Simulation summary

transition-state theory on optB88-vdW//r2SCAN+rVV10 run on a-HfO2 with a surface OH coverage of 6.7 per nm², reaction O-H* + Hf(NEtMe)4 → O-Hf(NEtMe)3* + HNEtMe (Hf(NEtMe)4 = tetrakis(ethylmethylamido)hafnium) at a full inhibitor layer of trimethoxy(propyl)silane (bound by Si(nPr)(OMe)3 + H* → SiC5H13O2* + CH4O; 2.5 per nm²), less one molecule per cell,, at a gas pressure of 10 Pa, in a 1.19 nm² simulation cell (remark: not checked against measurements; crowded by its periodic images; one patch of a glass that a learned potential made; with estimated vibrations) finished: Arrhenius activation energy of the reaction from the adsorbed state at 250 °C = 1.24 eV, log10(k/s⁻¹) from the adsorbed state at 250 °C = -1.8
transition-state theory on ωB97M-V//r2SCAN+rVV10 run on amorphous SiO2 with 4.1 OH per nm², carrying the product of O-H* + MoCp2H2 → O-MoH(C5H5)2* + H2, reaction MoH(C5H5)2* + H2 → MoH2(C5H5)* + CpH, at a gas pressure of 10 Pa, in a 1.45 nm² simulation cell (remark: not checked against measurements; from a constrained structure, not a true saddle; one patch of a glass that a learned potential made; the precursor's own reaction is doubtful; the slab has a lower form; with estimated vibrations) finished: Arrhenius activation energy of the reaction from the adsorbed state at 250 °C = 2.28 eV, log10(k/s⁻¹) from the adsorbed state at 250 °C = -10.5, log10 of the reaction probability per impingement at T = 250 °C = -23.1
transition-state theory on r2SCAN+rVV10 run on bare Ru(0001), reaction [C2H3O2]* + Ru(cymene)(chd) → [C2H3O2]Ru(cymene)* + chd (Ru(cymene)(chd) = (1,3-cyclohexadiene)(p-cymene)ruthenium) at a full inhibitor layer of acetic acid (bound by AcOH → C2H3O2* + ½ H2; 7.6 per nm²), 1.57 nm² cell, gas at 10 Pa (remark: not checked against measurements; from a constrained structure, not a true saddle; the constraint may raise the top; with estimated vibrations) finished: Arrhenius activation energy of the reaction from the adsorbed state at 250 °C = 2.96 eV, log10(A / s⁻¹) for the reaction from the adsorbed state at 250 °C = 12.3, log10(k/s⁻¹) from the adsorbed state at 250 °C = -16.2, log10 of the reaction probability per impingement at T = 250 °C = -32.6
transition-state theory on HSE06-D3(BJ)//r2SCAN+rVV10 run on Cu2O(100) model of the Cu native oxide, with 5.6 bridging OH sites per nm², reaction OH* + AcOH → OAc* + H2O (AcOH = acetic acid), at a gas pressure of 10 Pa, in a 1.43 nm² simulation cell (remark: r2SCAN+rVV10 missed its lab check on sticking probabilities) finished: Arrhenius activation energy of the reaction from the adsorbed state at 250 °C = 0.45 eV, log10(k/s⁻¹) from the adsorbed state at 250 °C = 8.2, log10(k_−1/s⁻¹) for the reverse step at 250 °C = 12.2, log10 of the reaction probability per impingement at T = 250 °C = -1.5
transition-state theory on optB88-vdW//r2SCAN+rVV10 run on bare W(110), reaction Hf(NMe2)4 → C8H23HfN4* + H* (by C-H scission; Hf(NMe2)4 = tetrakis(dimethylamido)hafnium) at a full inhibitor layer of aniline (bound by aniline → C6H6N* + ½ H2; 2.0 per nm²), 1.48 nm² cell, gas at 10 Pa (remark: not checked against measurements; its electronic state is in doubt; with estimated vibrations) finished: Arrhenius activation energy of the reaction from the adsorbed state at 250 °C = 0.47 eV, log10(k/s⁻¹) from the adsorbed state at 250 °C = 4.0
transition-state theory on optB88-vdW//r2SCAN+rVV10 run on bare Co(0001) surface, reaction CoCp2 → C10H9Co* + H* (by C-H scission; CoCp2 = bis(cyclopentadienyl)cobalt) at a full inhibitor layer of bis(dimethylamino)dimethylsilane (bound by SiMe2(NMe2)2 → SiC6H17N2* + ½ H2; 0.7 per nm²), at a gas pressure of 10 Pa, in a 1.47 nm² simulation cell (remark: not checked against measurements; its electronic state is in doubt; with estimated vibrations) finished: Arrhenius activation energy of the reaction from the adsorbed state at 250 °C = 0.12 eV, log10(k/s⁻¹) from the adsorbed state at 250 °C = 10.0, log10(k_−1/s⁻¹) for the reverse step at 250 °C = 5.5, log10 of the reaction probability per impingement at T = 250 °C = 0.0
transition-state theory on rev-vdW-DF2//r2SCAN+rVV10 run on clean TiN (100) facet, reaction [C4H11O3Si]* + Ru(tmm)(CO)3 → [C4H11O3Si]Ru(tmm)(CO)2* + CO (Ru(tmm)(CO)3 = tricarbonyl(trimethylenemethane)ruthenium) at a full inhibitor layer of butyltrihydroxysilane (bound by Si(nBu)(OH)3 → SiC4H11O3* + ½ H2; 5.6 per nm²), less one molecule per cell,, at a gas pressure of 10 Pa, in a 1.78 nm² simulation cell (remark: not checked against measurements; from a constrained structure, not a true saddle; with estimated vibrations) finished: Arrhenius activation energy of the reaction from the adsorbed state at 250 °C = 4.29 eV, log10(k/s⁻¹) from the adsorbed state at 250 °C = -30.0, log10 of the reaction probability per impingement at T = 250 °C = -43.4
transition-state theory on ωB97M-V//r2SCAN+rVV10 run on a-Al2O3 with a surface OH coverage of 7.2 per nm², reaction [C4H10O3P]* + Mo(CO)6 → [C4H10O3P]Mo(CO)5* + CO at a full inhibitor layer of butylphosphonic acid (bound by BuPO3H2 + OH* → PC4H10O3* + H2O; 5.4 per nm²), at a gas pressure of 10 Pa, in a 1.11 nm² simulation cell (remark: not checked against measurements; a higher saddle may lie on the way; from a constrained structure, not a true saddle; one patch of a glass that a learned potential made; the constraint may raise the top; the reference layer relaxed to a lower form; the slab has a lower form; with estimated vibrations) finished: Arrhenius activation energy of the reaction from the adsorbed state at 250 °C = 2.24 eV, log10(k/s⁻¹) from the adsorbed state at 250 °C = -9.3, log10 of the reaction probability per impingement at T = 250 °C = -21.8
transition-state theory on optB88-vdW//r2SCAN+rVV10 run on a-Si3N4 with an areal density of 4.3 per nm² for NH2 and 4.3 per nm² for NH, reaction N-H* + HfCp(NMe2)3 → N-Hf(C5H5)(NMe2)2* + HNMe2 (HfCp(NMe2)3 = (cyclopentadienyl)tris(dimethylamido)hafnium) at a full inhibitor layer of methanesulfonic acid (bound by MeSO3H + NH2* → CH3SO3* + NH3; 3.4 per nm²), at a gas pressure of 10 Pa, in a 1.16 nm² simulation cell (remark: not checked against measurements; a spectator ligand has slipped on or left its metal; from a constrained structure, not a true saddle; its edge-sharing tetrahedra may be unusually reactive; one patch of a glass that a learned potential made; the slab has a lower form; with estimated vibrations) finished: Arrhenius activation energy of the reaction from the adsorbed state at 250 °C = 2.44 eV, log10(k/s⁻¹) from the adsorbed state at 250 °C = -12.5, log10 of the reaction probability per impingement at T = 250 °C = -24.0
transition-state theory on rev-vdW-DF2//r2SCAN+rVV10 run on amorphous WO3 slab with a surface OH density of 4.1 per nm², modeling the native oxide on tungsten, reaction O-H* + Ru(acac)2(CO)2 → O-Ru(acac)(CO)2* + Hacac (Ru(acac)2(CO)2 = bis(acetylacetonato)dicarbonylruthenium), at a gas pressure of 10 Pa, in a 1.46 nm² simulation cell (remark: this method missed its lab check on sticking probabilities; a higher saddle may lie on the way; one patch of a glass that a learned potential made; the saddle covers only part of the step) finished: Arrhenius activation energy of the reaction from the adsorbed state at 250 °C = 0.95 eV, log10(k/s⁻¹) from the adsorbed state at 250 °C = 4.3, log10(k_−1/s⁻¹) for the reverse step at 250 °C = 7.9, log10 of the reaction probability per impingement at T = 250 °C = -6.9
transition-state theory on optB88-vdW//r2SCAN+rVV10 run on bare Mo(110) surface, reaction thiophene → C4H4S* (with its ring open), at a gas pressure of 10 Pa, in a 1.12 nm² simulation cell (remark: r2SCAN+rVV10 missed its lab check on sticking probabilities; the saddle may be that of another motion) finished: Arrhenius activation energy of the reaction from the adsorbed state at 250 °C = 0.04 eV, log10(k/s⁻¹) from the adsorbed state at 250 °C = 12.2, log10(k_−1/s⁻¹) for the reverse step at 250 °C = -1.4, log10 of the reaction probability per impingement at T = 250 °C = 0.0
transition-state theory on optB88-vdW//r2SCAN+rVV10 run on a-TiO2 with a surface OH coverage of 4.1 per nm², reaction C2H5O* + H2O → EtOH + OH* at a full inhibitor layer of ethanol (bound by EtOH + OH* → C2H5O* + H2O; 4.1 per nm²), at a gas pressure of 10 Pa, in a 1.46 nm² simulation cell (remark: r2SCAN+rVV10 missed its lab check on layers' densities and losses; one patch of a glass that a learned potential made) finished: Arrhenius activation energy of the reaction from the adsorbed state at 250 °C = 0.75 eV, log10(k/s⁻¹) from the adsorbed state at 250 °C = 5.6, log10(k_−1/s⁻¹) for the reverse step at 250 °C = 10.8, Arrhenius activation energy of the gaseous product's desorption step, 250 °C = 0.63 eV, base-10 logarithm of the product desorption rate constant in s⁻¹ at 250 °C = 11.5, log10 of the reaction probability per impingement at T = 250 °C = -4.6
transition-state theory on optB88-vdW//r2SCAN+rVV10 run on Si0.5Ge0.5(100), with OH on each dimer's Si and H on its Ge, on alternate sides of the row, reaction O-H* + SiMe3(NMe2) → O-SiMe3* + HNMe2 (SiMe3(NMe2) = (dimethylamino)trimethylsilane), at a gas pressure of 10 Pa, in a 1.22 nm² simulation cell (remark: r2SCAN+rVV10 missed its lab check on sticking probabilities; one random arrangement of the alloy) finished: Arrhenius activation energy of the reaction from the adsorbed state at 250 °C = 0.53 eV, log10(k/s⁻¹) from the adsorbed state at 250 °C = 6.6, log10(k_−1/s⁻¹) for the reverse step at 250 °C = 1.5, log10 of the reaction probability per impingement at T = 250 °C = -2.8
transition-state theory on r2SCAN+rVV10 run on a-Ta2O5 with a surface OH coverage of 4.7 per nm², reaction O-H* + RuCpEt(CO)2 → O-Ru(C5H5)(CO)2* + C2H6 (RuCpEt(CO)2 = dicarbonyl(cyclopentadienyl)(ethyl)ruthenium), at a gas pressure of 10 Pa, in a 1.27 nm² simulation cell (remark: this method missed its lab check on sticking probabilities; one patch of a glass that a learned potential made; the slab has a lower form) finished: Arrhenius activation energy of the reaction from the adsorbed state at 250 °C = 1.02 eV, log10(A / s⁻¹) for the reaction from the adsorbed state at 250 °C = 12.5, log10(k/s⁻¹) from the adsorbed state at 250 °C = 2.7, log10(k_−1/s⁻¹) for the reverse step at 250 °C = -2.6, log10 of the reaction probability per impingement at T = 250 °C = -5.6
transition-state theory on r2SCAN+rVV10 run on θ-TaN(0001), with a full layer of NH in the places of the next N, reaction N-H* + HfCl4 → N-HfCl3* + HCl, 0.89 nm² cell, gas at 10 Pa (remark: this method missed its lab check on sticking probabilities; its electronic state is in doubt) finished: Arrhenius activation energy of the reaction from the adsorbed state at 250 °C = 0.31 eV, log10(A / s⁻¹) for the reaction from the adsorbed state at 250 °C = 13.0, log10(k/s⁻¹) from the adsorbed state at 250 °C = 10.0, log10(k_−1/s⁻¹) for the reverse step at 250 °C = 6.9, log10 of the reaction probability per impingement at T = 250 °C = 0.0
transition-state theory on r2SCAN+rVV10 run on H-terminated Si(110) (one H per top-layer Si atom), reaction Si-H* + aniline → Si-NHPh* + H2, at a gas pressure of 10 Pa, in a 1.25 nm² simulation cell (remark: this method missed its lab check on sticking probabilities; with estimated vibrations) finished: Arrhenius activation energy of the reaction from the adsorbed state at 250 °C = 2.07 eV, log10(A / s⁻¹) for the reaction from the adsorbed state at 250 °C = 11.5, log10(k/s⁻¹) from the adsorbed state at 250 °C = -8.5, log10(k_−1/s⁻¹) for the reverse step at 250 °C = -7.6, log10 of the reaction probability per impingement at T = 250 °C = -21.3